DFT results

formula & case & theory & remark & electron affinity [eV] \\
\hline
InGaS2 & sheet, +2% biaxial strain in its plane & DFT-PBE & doubtful & 4.74 \\
W2Se3S & two-dimensional crystal, +1.2% equibiaxial in-plane strain & DFT-PBE & doubtful & 3.67 \\
ScSbSe2Te & two-dimensional crystal, +1% equibiaxial in-plane strain & DFT-PBE & doubtful & 4.00 \\
Ga4TeSeS2 & two-dimensional crystal, +2% equibiaxial in-plane strain & r2SCAN+D3(BJ) & doubtful & 4.24 \\
Zr3SeS5 & sheet & MS2 & - & 5.24 \\
PbO & sheet & DFT (LDA) & - & 2.72 \\
SnBiSbS4 & two-dimensional crystal & DFT-PBEsol & doubtful & 5.20 \\
BiSb3S6 & two-dimensional crystal, -0.8% equibiaxial in-plane strain & DFT (LDA) & - & 5.26 \\
WSSe & two-dimensional crystal & DFT-PBEsol & doubtful & 3.31 \\
Bi5SbSeTe8 & sheet, +1% biaxial strain in its plane & revPBE+D3(BJ) & - & 4.62 \\
germanium(II) selenide & two-dimensional crystal, -1% equibiaxial in-plane strain & DFT-PBEsol & - & 3.39 \\
Sc2SeTe2 & two-dimensional crystal, in-plane uniaxial ε = +1%, ⊥ shortest lattice translation & DFT-HSE06 & - & 4.31 \\
diantimony trisulfide & two-dimensional crystal, +1% equibiaxial in-plane strain & BLYP+D3 & - & 4.71 \\
moly disulfide & two-dimensional crystal & RPBE & - & 4.22 \\
gallium monosulfide & two-dimensional crystal, in-plane uniaxial ε = +3%, ⊥ shortest lattice translation & PBE+D4 & - & 3.97 \\
GeBi2Se2Te2 & two-dimensional crystal & SCAN & doubtful & 5.08 \\